Compound & Case & Method & Remark & Decadic logarithm of the precursor uptake rate on Ru(0001) divided by that on fluorinated Si3N4 at 250 °C & Decadic logarithm of the precursor uptake rate on Ru(0001) divided by that on fluorinated Si3N4 at 350 °C \\
\hline
bare Ru(0001) against amorphous Si3N4 having 4.3 F·nm⁻² and 4.3 NH·nm⁻² & initial uptake of bis(cyclopentadienyl)ruthenium with no inhibitor, precursor supplied at 10 Pa & transition-state theory on rev-vdW-DF2//r²SCAN+rVV10 (no better than guessing on published processes) & this method missed its lab check on sticking probabilities; first steps on ideal surfaces, not a film's selectivity; one patch of a glass that a learned potential made; the slab has a lower form; this approach missed its lab check on selectivity; uptake on Ru(0001) may be too high; uptake on fluorinated Si3N4 may be too high & 22.2 & 18.6 \\